When H-adatom-decorated Zr_Mo in isolated 1L 2H-MoSe2 is calculated with dielectric-dependent range-separated hybrid r²SCAN (remark: the same atoms are lower as another defect; such values missed their lab check), the charge-state transition level (0/-1) referenced to the VBM is 0.96 eV, the charge-state transition level (0/-1) under the CBM is 1.48 eV and the (0/-1) charge transition level relative to the vacuum level is -5.03 eV.
We ran r2SCAN on a substitutional C impurity at the La site (C_La) in A-lanthanum oxide (total spin moment of 2 μB in the -3 charge state and 1 μB in the -4 charge state) (remark: the same atoms are lower as another defect; this method missed its lab check) and found that its charge-state transition level (-3/-4) referenced to the VBM is 3.55 eV and its charge-state transition level (-3/-4) under the CBM is 0.68 eV.
We ran DD-RSH-CAM on Br on Sb's site in AlSb (F-43m) (remark: spin-orbit coupling matters here, and is left out) and found that its charge-state transition level (+2/0) referenced to the VBM is 0.91 eV and its charge-state transition level (+2/0) under the CBM is 0.88 eV.
When C on As's site in free-standing monolayer arsenene (buckled honeycomb) is calculated with HSE06 (remark: a charge is only barely stable; such values missed their lab check), the charge-state transition level (+1/0) referenced to the VBM is 0.13 eV, the charge-state transition level (+1/0) under the CBM is 2.15 eV and the (+1/0) charge transition level relative to the vacuum level is -5.73 eV.
We ran DD-PBE0 on r²SCAN geometries on an extra Rh atom in phosphosilicate glass with one P to eight Si (mean over cells' lowest sites) (remark: not checked against measurements; the glass is a bond-switching model) and found that its charge-state transition level (+3/+2) referenced to the VBM is 0.97 eV, its charge-state transition level (+2/+1) referenced to the VBM is 3.23 eV, its charge-state transition level (+1/0) referenced to the VBM is 6.35 eV and its charge-state transition level (0/-1) referenced to the VBM is 6.89 eV.
When a substitutional Nb impurity at the Al site (Nb_Al) in ordered Ga0.25Al0.75P (P-43m) (ordered alloy) is calculated with DD-RSH-CAM (remark: less sure for a partly filled d or f shell), the charge-state transition level (+2/+1) referenced to the VBM is 0.34 eV, the charge-state transition level (+2/+1) under the CBM is 2.12 eV, the charge-state transition level (+1/0) referenced to the VBM is 0.97 eV and the charge-state transition level (+1/0) under the CBM is 1.49 eV.
We ran r2SCAN on the La–vacancy complex (La_Zr–v_O) in ordered Hf0.5Zr0.5O2 (Pc) (at an O site coordinated by 1 Hf and 2 Zr (mean distance 2.11 Å), magnetic moment 1 μB in charge state -2 and 0 μB in charge state -3) (remark: one charge is never the lowest (negative U); this method missed its lab check) and found that its charge-state transition level (-2/-3) referenced to the VBM is 4.39 eV and its charge-state transition level (-2/-3) under the CBM is 0.08 eV.
When Nb on Hf's site next to interstitial O in monoclinic HfO2 (P21/c) (in its lowest form at each charge) is calculated with DD-r²SCAN (remark: not checked against measurements), the charge-state transition level (-1/-2) referenced to the VBM is 4.64 eV, the pressure coefficient of ε(-1/-2) − E_V is 27 meV/GPa and the d[E_C − ε(-1/-2)]/dP is -19 meV/GPa.